formula	system	theory	remark	result
amorphous InGaZnO_x (In/Ga/Zn molar ratio 2/2/1)	O atom (bonded to 2 In and 2 Zn; 3.12 Å from the defect) at interstitial H (charge +1; as a hydroxyl; nearest metals Zn at 2.3 Å, In at 2.5 Å, Zn at 2.6 Å, In at 2.6 Å and In at 2.8 Å)	HSE06 on r2SCAN geometries	such values missed their lab check; a learned potential made the glass	¹⁷O C_Q 1.64 MHz
amorphous In-Ga-Zn oxide (In:Ga:Zn = 4:2:3)	O atom (bonded to 3 In and 1 Ga; 3.85 Å from the defect) at an O vacancy holding two H (charge +2; as one H on metal and a hydroxyl; the missing O was bonded to 2 In and 2 Ga; nearest metals Ga at 1.8 Å, Ga at 2.2 Å, In at 2.4 Å, In at 2.5 Å and Zn at 3.5 Å)	r2SCAN	such values missed their lab check; a learned potential made the glass	¹⁷O C_Q 1.27 MHz; asymmetry parameter η of the electric field gradient tensor 0.36
amorphous InGaZnO_x (In/Ga/Zn molar ratio 1/3/2)	O atom (bonded to 2 Ga and 1 Zn; 2.59 Å from the defect) at an O vacancy (charge +2; the missing O was bonded to 3 Ga; nearest metals Ga at 1.7 Å, Ga at 1.9 Å, Zn at 3.1 Å, Zn at 3.3 Å and Ga at 3.4 Å)	LAK on r2SCAN geometries	such values missed their lab check; a learned potential made the glass; includes a lasting rearrangement of the glass	¹⁷O C_Q 5.30 MHz
amorphous InGaZnO4 generated with a cooling rate of 270 K/ps	O atom (bonded to 4 Zn at 1.91 to 2.08 Å), quenched structure 2, no defects	HSE06 on r2SCAN geometries	such values missed their lab check; a learned potential made the glass	¹⁷O C_Q 2.99 MHz
amorphous InGaZnO_x (In/Ga/Zn molar ratio 4/1/1)	O atom (bonded to 3 In and 1 Ga; 2.70 Å from the defect) at interstitial H (charge -1; as a hydroxyl; nearest metals In at 2.4 Å, In at 2.4 Å, In at 2.5 Å, In at 2.9 Å and Ga at 3.0 Å)	LAK on r2SCAN geometries	such values missed their lab check; a learned potential made the glass; metals trap two of the electrons, and in HSE06 such forms are almost never as stable as charge +1; includes a lasting rearrangement of the glass	¹⁷O C_Q 2.14 MHz
amorphous InGaZnO_x (In/Ga/Zn molar ratio 5/1/3)	O atom (bonded to 2 In and 2 Zn at 1.99 to 2.20 Å), quenched structure 3, no defects	r2SCAN	such values missed their lab check; a learned potential made the glass	¹⁷O C_Q -1.63 MHz; asymmetry parameter η of the electric field gradient tensor 0.46
amorphous InGaZnO_x (In/Ga/Zn molar ratio 1/2/1)	O atom (bonded to 3 Ga; 3.37 Å from the defect) at an O vacancy holding two H (charge 0; as two H on metals; the missing O was bonded to 3 In; nearest metals In at 2.1 Å, In at 2.1 Å, In at 2.1 Å, Ga at 3.2 Å and Zn at 3.7 Å)	HSE06 on r2SCAN geometries	such values missed their lab check; a learned potential made the glass	¹⁷O C_Q 5.30 MHz
In-Ga-O in the amorphous phase (In:Ga at. ratio 1:5)	O atom (bonded to 3 Ga; 3.98 Å from the defect) at interstitial H (charge -1; as H on metal; nearest metals Ga at 1.7 Å, Ga at 1.8 Å, Ga at 2.3 Å, Ga at 2.8 Å and In at 3.3 Å)	HSE06 on r2SCAN geometries	such values missed their lab check; a learned potential made the glass; usually not the lowest form at this charge	¹⁷O C_Q 5.63 MHz
amorphous Ga-Zn oxide (Ga:Zn = 1:2)	O atom (bonded to 1 Ga and 3 Zn; 3.27 Å from the defect) at interstitial H (charge +1; as a hydroxyl; nearest metals Zn at 2.5 Å, Zn at 2.5 Å, Zn at 2.5 Å, Zn at 2.9 Å and Ga at 2.9 Å)	r2SCAN	such values missed their lab check; a learned potential made the glass	¹⁷O C_Q -2.34 MHz; asymmetry parameter η of the electric field gradient tensor 0.33
In-Zn-O in the amorphous phase (In:Zn at. ratio 5:1)	O atom (bonded to 4 In; 3.09 Å from the defect) at an O vacancy (charge 0; the missing O was bonded to 3 In and 1 Zn; nearest metals In at 1.8 Å, Zn at 2.4 Å, In at 2.6 Å, In at 2.7 Å and In at 3.0 Å)	HSE06 on r2SCAN geometries	such values missed their lab check; a learned potential made the glass; it may ionize in a larger cell	¹⁷O C_Q 2.69 MHz
In-Ga-O in the amorphous phase (In:Ga at. ratio 3:1)	O atom (bonded to 4 In; 2.38 Å from the defect) at an O vacancy (charge +2; the missing O was bonded to 4 In; nearest metals In at 2.3 Å, In at 2.3 Å, In at 2.5 Å, In at 3.0 Å and In at 3.2 Å)	HSE06 on r2SCAN geometries	such values missed their lab check; a learned potential made the glass; includes a lasting rearrangement of the glass	¹⁷O C_Q 3.01 MHz
In-Zn-O in the amorphous phase (In:Zn at. ratio 1:2)	O atom (bonded to 1 In and 3 Zn; 2.73 Å from the defect) at interstitial H (charge -1; as H on metal; nearest metals Zn at 1.6 Å, In at 2.3 Å, In at 2.5 Å, Zn at 2.8 Å and In at 3.1 Å)	HSE06 on r2SCAN geometries	such values missed their lab check; a learned potential made the glass; the structure isn't a minimum in HSE06; usually not the lowest form at this charge; includes a lasting rearrangement of the glass; the sign means little, as η is near 1	¹⁷O C_Q 2.07 MHz
Ga-Zn-O in the amorphous phase (Ga:Zn at. ratio 1:5)	O atom (bonded to 1 Ga and 2 Zn; 3.58 Å from the defect) at an O vacancy holding one H (charge +1; as H on metal; the missing O was bonded to 2 Ga and 1 Zn; nearest metals Ga at 1.7 Å, Zn at 1.8 Å, Ga at 3.0 Å, Zn at 3.5 Å and Zn at 3.5 Å)	LAK on r2SCAN geometries	such values missed their lab check; a learned potential made the glass; includes a lasting rearrangement of the glass	¹⁷O C_Q 4.03 MHz
amorphous In-Ga oxide (In:Ga = 1:1)	O atom (bonded to 3 In; 3.67 Å from the defect) at interstitial H (charge -1; as a hydroxyl; nearest metals Ga at 2.4 Å, Ga at 2.5 Å, In at 2.7 Å, In at 2.7 Å and Ga at 2.7 Å)	LAK on r2SCAN geometries	such values missed their lab check; a learned potential made the glass; metals trap two of the electrons, and in HSE06 such forms are almost never as stable as charge +1; includes a lasting rearrangement of the glass	¹⁷O C_Q 4.72 MHz
In-Zn-O in the amorphous phase (In:Zn at. ratio 1:3)	O atom (bonded to 4 Zn; 2.55 Å from the defect) at interstitial H (charge -1; as H on metal; nearest metals Zn at 1.7 Å, Zn at 1.7 Å, Zn at 2.6 Å, Zn at 2.6 Å and Zn at 2.7 Å)	HSE06 on r2SCAN geometries	such values missed their lab check; a learned potential made the glass; usually not the lowest form at this charge	¹⁷O C_Q -1.34 MHz
Ga-Zn-O in the amorphous phase (Ga:Zn at. ratio 5:1)	O atom (bonded to 3 Ga; 2.90 Å from the defect) at an O vacancy holding one H (charge -1; as H on metal; the missing O was bonded to 2 Ga and 2 Zn; nearest metals Ga at 1.4 Å, Ga at 1.7 Å, Ga at 2.1 Å, Ga at 3.0 Å and Ga at 3.6 Å)	HSE06 on r2SCAN geometries	such values missed their lab check; a learned potential made the glass; metals trap two of the electrons, and in HSE06 such forms are almost never as stable as charge +1	¹⁷O C_Q 6.71 MHz